Calculations on NiMo5V6 [#71] with DFT (r2SCAN) yield an electron occupation of the 3d subshell per vanadium atom of 3.9, an occupied V 3d band centre relative to EF of -1.89 eV, an electron occupation of the 4d subshell per molybdenum atom of 5.4, an occupied Mo 4d band centre relative to EF of -2.36 eV, an electron occupation of the 3d subshell per nickel atom of 8.7 and an occupied Ni 3d band centre relative to EF of -2.43 eV.

Calculations on Pd2Ni6N [#225] with DFT (r2SCAN) yield an electron occupation of the 3d subshell per nickel atom of 8.7, an occupied Ni 3d band centre relative to EF of -2.03 eV, an electron occupation of the 4d subshell per palladium atom of 9.4, an occupied Pd 4d band centre relative to EF of -3.17 eV, an electron occupation of the 2p subshell per nitrogen atom of 4.3 and an occupied N 2p band centre relative to EF of -6.71 eV.